Calculated properties

According to rev-vdW-DF2, H2S adsorbate on the clean (111) surface of rhodium (coverage 1.01 per nm², reacted: split into S (on Rh) and 2 × H (on Rh), 2 S-H bonds opened) (remark: the same calculation in r2SCAN+rVV10 missed its lab check; other products may be lower) has a reactive adsorption energy relative to the gas-phase molecule (negative = exothermic) of -3.34 eV.
At the PBEsol with spin-orbit coupling level, a CuInP2S6-type monolayer of CuInP2Se6 (relaxed from a polar start, dipole pointing up) (remark: not checked against measurements) shows a VBM at Γ relative to the vacuum level above of -5.308 eV and an energy of the conduction band bottom at the zone centre with the top-side vacuum level set to zero of -4.362 eV.
At the PBE0-D3(BJ) level, the gas-phase reaction Rh(EtCp)(cod) + H2 → RhH(cod) + EtCpH (cod: 1,5-cyclooctadiene) shows a magnitude of the imaginary vibrational frequency at the first-order saddle point of 1120 1/cm, a H-H distance of the breaking bond at the TS of 1.171 angstrom, a dTS(Rh-C), breaking bond of 2.732 angstrom, a d(C-H) of the forming bond in the transition state of 1.431 angstrom and a d(Rh-H) of the forming bond in the transition state of 1.630 angstrom.
At the RPBE level, C in an interstitial site at the commensurate RhAl(110)/low-quartz SiO2(0001) interface with O termination on the SiO2 side (1 solute per 1.25 nm², 10:6 surface unit cell match, twist angle 0°, SiO2 strain 0.9% and -1.1%) (remark: the same calculation in r2SCAN missed its lab check; an idealized interface, with no sites tried inside the SiO2; the partner has distorted; the conductor would break within itself first; the fracture surfaces are metastable; the bare oxygen-rich face may have a lower form) shows a Rice-Wang embrittlement energy per solute atom, signed negative for embrittlers and positive for cohesion enhancers, solute ending up on the RhAl fracture surface of 0.15 eV.
At the r2SCAN+rVV10 level, a regular Si-N bond near the interface of Si3N4 on Si(001) (0.5 Å into the Si from interface 1, total charge 0, reaction: Si-N + H2O → Si-OH + H-N) (remark: one path at one site in one model; the start is hardly a minimum; not checked against measurements) shows a forward barrier height of 0.01 eV and a ΔE = E_final − E_initial of -0.58 eV.
According to transition-state theory on r2SCAN+rVV10, the reaction MoCp2H2 → C10H11Mo* + H* (by C-H scission, with the H going to the surface's N; MoCp2H2 = bis(cyclopentadienyl)dihydridomolybdenum) on clean TiN(100) (1.16 nm² supercell, gas pressure 10 Pa) (remark: this method missed its lab check on sticking probabilities; a higher saddle may lie on the way; crowded by its periodic images; the adsorbed molecule has a nearly broken bond; with estimated vibrations) has a log₁₀ of the Arrhenius prefactor for the surface reaction starting from the adsorbed state, in s⁻¹, at 250 °C of 13.2 and a log10[k(250 °C)/s⁻¹] for the adsorbed precursor state reacting of 1.3.
According to DFT-PBEsol, a (100)-oriented TiO2/GeO2 superlattice in the rutile structure (alternating layers 7 and 1 cation planes thick, mechanically free) (remark: not checked against measurements) has an energy with respect to 0.875 rutile TiO2 + 0.125 rutile GeO2 of 1.5 meV per formula unit.
At the transition-state theory on rev-vdW-DF2//r2SCAN+rVV10 level, the etch step (*Si)3Si(NH2) + HCl(g) → (*Si)2SiCl(NH2) + *SiH (HCl breaking the Si-Si back bond) on Si(111), with one H on each top Si atom (1.15 nm² cell) (remark: r2SCAN+rVV10 missed its lab check on barriers; a lower path may exist) shows a log10 reaction rate (s⁻¹ per free site, from gas, 1 Torr, 25 °C) of -17.4, a log10 reaction rate (s⁻¹ per free site, from gas, 1 Torr, 250 °C) of -8.9, a log10 reaction rate (s⁻¹ per free site, from gas, 1 Torr, 600 °C) of -4.3, a log10 of the rate constant in s⁻¹ for reaction from the adsorbed state at 25 °C of -12.7, a log10 of the rate constant in s⁻¹ for reaction from the adsorbed state at 250 °C of -1.8 and a log10 of the rate constant in s⁻¹ for reaction from the adsorbed state at 600 °C of 4.0.
According to ωB97M-V/SMD//B3LYP-D4, the aqueous cleavage of the Si-O bond of Si(OH)2F-OSiH3 (a cluster model of SiO2) by water (helped by NH3) (3 further explicit waters, etchant at 1 mol/L, associative path) (remark: this method missed its lab check; the change with temperature is unreliable) has a Δ‡G at 80 °C (greatest increase from the reactants or any preceding local minimum) of 57.0 kJ mol⁻¹ and a log10 of the Eyring rate constant per bond (s⁻¹) at 80 °C and 1 M etchant of 4.4.
At the harmonic transition-state theory on rev-vdW-DF2 level, the reaction MoI* + H* → Mo* + HI* on Si-terminated hexagonal MoSi2(10-11) (remark: this method missed its lab check on barriers) shows a log10 of the forward reaction rate per site in s⁻¹ at unit coverages and 200 °C of -11.5, a log10 of the forward reaction rate per site in s⁻¹ at unit coverages and 300 °C of -7.0, a log10 of the forward reaction rate per site in s⁻¹ at unit coverages and 400 °C of -3.8 and a log10 of the reverse rate constant in s⁻¹ at 300 °C, per site at unit coverages of 11.7.
According to DFT (r2SCAN), RhAl (CsCl prototype), Σ3 (112)[1-10] symmetric tilt grain boundary, Si on Al site (1 solute atom per 0.87 nm²) (remark: not checked against measurements) has an impurity segregation energy at the most favourable site with respect to a substitutional lattice site in bulk RhAl (negative = exothermic) of -0.36 eV.
According to a collision-limit estimate on ωB97M-V//PBE0-D3(BJ), the gas-phase reaction BiMe2 → BiMe + Me (remark: not checked against measurements) has a log10 of the upper limit to the high-pressure-limit rate constant (s⁻¹) at 200 °C of -1.5, a log10 of the upper limit to the high-pressure-limit rate constant (s⁻¹) at 300 °C of 1.8 and a log10 of the upper limit to the high-pressure-limit rate constant (s⁻¹) at 400 °C of 4.0.
At the BEEF-vdW + harmonic transition-state theory on rescaled rev-vdW-DF2 geometries and vibrations level, oxygen outdiffusion at the copper (100) surface (1.7 O/nm², most stable site at 2.15–4.3 Å depth → most stable site at depth ≤ 2.15 Å) shows a decadic logarithm of the 200 °C rate coefficient in s⁻¹ of 7.4, a decadic logarithm of the 300 °C rate coefficient in s⁻¹ of 8.3 and a decadic logarithm of the 400 °C rate coefficient in s⁻¹ of 9.0.
According to PBEsol ΔSCF on r2SCAN+rVV10 geometries, a Cl atom (bonded to Al of the surface) of reacted SiHCl3 (split into Cl2H2OSi (with OH from the slab, with no bond to the surface) and Cl (on Al)) on amorphous Al2O3 with 7.2 OH per nm² (coverage 0.90 per nm²) (remark: not checked against measurements; one small patch, and a learned potential made the glass; the surface is metastable, as it has a lower form; other products may be lower) has a Cl 2p3/2 binding energy shift relative to Cl bonded to Si in gas-phase SiHCl3 of -3.18 eV.
According to DFT (r2SCAN), an O atom (bonded to 2 In, 1 Ga and 1 Zn; 2.39 Å from the defect) at an O vacancy holding one H (charge +1; as H on metal; the missing O was bonded to 1 In and 2 Ga; nearest metals Ga at 1.8 Å, Ga at 2.0 Å, In at 2.5 Å, In at 3.2 Å and Zn at 3.2 Å) in melt-quenched amorphous InGaZnO4 (quench rate 270 K/ps) (remark: not checked against measurements; a learned potential made the glass; includes a lasting rearrangement of the glass; without the cell's charged background, about 0.2 eV higher per unit of positive charge; with the core hole its sign may differ) has an initial-state oxygen 1s core-electron binding energy minus its mean value in the film without defects of 0.65 eV and an initial-state chemical shift of the O 1s XPS binding energy from the same atom's defect-free value of 0.50 eV.
According to r2SCAN on HSE06 geometries, the Fe_i defect in monoclinic HfO2 (space group P21/c) (charge -1, spin 1/2, about C1 symmetry, nucleus: Fe with 4 O at 1.95 to 2.20 Å and 5 Hf at 2.55 to 2.74 Å, part of the defect and with the most spin) has an integrated spin magnetization in the atom's Voronoi volume of 1.419 electrons.
At the r2SCAN + a Boltzmann size-effect model level, InHfCu2 (space group Fm-3m) ((110)-oriented single crystal, current in the (110) plane at 90° to [1-10], completely diffuse boundary scattering at the surfaces) (remark: not checked against measurements; its bulk resistivity comes from a calculation that missed its lab check) shows a film resistivity ρ at t = 5 nm, T = 295 K of 20.6 micro-ohm cm, a film resistivity ρ at t = 10 nm, T = 295 K of 17.0 micro-ohm cm and a film resistivity ρ at t = 20 nm, T = 295 K of 14.9 micro-ohm cm.
At the rev-vdW-DF2 level, CHC/Mo(111) (A = 1.2 nm²) shows a work function for an areal density of 5.8 adsorbates per nm² of 4.13 eV, an average net Bader charge on each adsorbate at 5.8 nm^-2 of -1.52 e, a work function for an areal density of 6.7 adsorbates per nm² of 4.08 eV, an average net Bader charge on each adsorbate at 6.7 nm^-2 of -1.41 e, a work function for an areal density of 7.5 adsorbates per nm² of 4.07 eV and an average net Bader charge on each adsorbate at 7.5 nm^-2 of -1.33 e.
At the DFT-PBEsol level, the band of the O-H stretch of OH bonded to Si (2 modes per cell) at the reacting site before the step O-H* + SiMe3Cl → O-SiMe3* + HCl on amorphous SiO2 surface carrying 4.1 × 10¹⁴ OH/cm² (simulation cell of 1.5 nm²) (remark: not checked against measurements; one small patch, and a learned potential made the glass; rough, from few k-points) shows an IR intensity per cell summed over both in-plane directions of 100 km/mol.
According to HSE06 (partly with r2SCAN force constants) + T-matrix and Boltzmann transport, the Mg_i defect in wurtzite AlN (charge +2, defect conc. 1E20 cm-3, w/o free-carrier scattering) (remark: the same calculation in r2SCAN missed its lab check on dopants that give free carriers; the defect's scattering is probably a little low) has an average inverse relaxation time for phonon-defect scattering at 2 THz (force-constant change ΔK only) of 0.20 ns⁻¹, an average inverse relaxation time for phonon-defect scattering at 3 THz (force-constant change ΔK only) of 1.2 ns⁻¹, an average inverse relaxation time for phonon-defect scattering at 4 THz (force-constant change ΔK only) of 4.1 ns⁻¹, an average inverse relaxation time for phonon-defect scattering at 6 THz (force-constant change ΔK only) of 110 ns⁻¹, an average inverse relaxation time for phonon-defect scattering at 8 THz (force-constant change ΔK only) of 130 ns⁻¹ and an average inverse relaxation time for phonon-defect scattering at 12 THz (force-constant change ΔK only) of 190 ns⁻¹.
According to rev-vdW-DF2, TiI4 on Al-terminated gamma-TiAl(110) (remark: an adsorbed state has a lower form, perhaps behind a barrier) has a minimum bond length from adsorbed-species iodine to surface aluminum of 2.99 angstrom and a maximum Ti-I bond length within the adsorbate of 2.65 angstrom.
At the B2GP-PLYP-D3(BJ)//ωB97X-D3(BJ) level, gaseous CoCp(CO) (name: carbonyl(cyclopentadienyl)cobalt) (remark: not checked against measurements; the double hybrid and the other functionals disagree; an electronic state is unsure) shows an EA (vertical) of -0.46 eV.
According to CCSD(T) with measured sublimation enthalpies, the reaction Ru(dmbd)(CO)3(g) + 15 H2O(g) → Ru(s) + 9 CO2(g) + 20 H2(g) (dmbd: 2,3-dimethylbutadiene) has a 298 K reaction enthalpy of 6.29 eV.
At the DFT (LDA) level, rutile-structured TiO2 with Al-for-Ti and F-for-O substitutions (1 and 1, respectively, per 8-f.u. supercell) (most stable candidate in the search, -2% biaxially strained (001) layer with Cm symmetry, rutile prototype axes with b ≥ a, monodomain at 0 K with no strain relaxation) (remark: the same calculation in r2SCAN+rVV10 missed its lab check; undoped rutile TiO2 comes out much too soft) shows a directionally averaged static relative permittivity εr of 84.6, an out-of-plane static κ of 94.7, a static dielectric constant along a of 79.6, a b-axis static dielectric constant of 79.6 and a static εr along c of 94.7.